Calculated properties

Boltzmann equation in PET-MAD, on a structure that the potential relaxed and DFT didn't gives Mg2HgCdS4 (R3m) (temperature: 300) a wave-like tunneling fraction of κL at 300 K from the Boltzmann transport equation with a machine learning potential of 3.85 %, a proportion of heat-carrying phonon scattering due to 4-phonon interactions at 300 K (Peierls-Boltzmann equation, machine-learning force field) of 17.3 %, a cutoff MFP giving half of the total lattice thermal conductivity at 300 K by the BTE with a machine-learned force field of 13.2 nm, a MLIP lattice thermal conductivity in the a direction at 300 K from the phonon BTE of 4.84 W/(m K), a lattice thermal conductivity along the b axis at 300 K from the Boltzmann transport equation with a machine-learning potential of 4.84 W/(m K) and a c-axis phonon thermal conductivity κph at T = 300 K (Boltzmann transport equation, MLFF) of 0.83 W/(m K). r2SCAN+rVV10 gives LiVS2 (P63mc) (remark: the magnetic order is undecided) a maximum local moment m_max of 1.63 Bohr magnetons and a saturation magnetic polarisation Js of 0.00 T. r2SCAN+rVV10 predicts that Rb5HoO4 (Pmmn) has a volume per atom of 24.4 Å³/atom. HSE06 hybrid DFT gives Pb2HfO6 (Pnnm) a computed bandgap energy of 1.72 eV.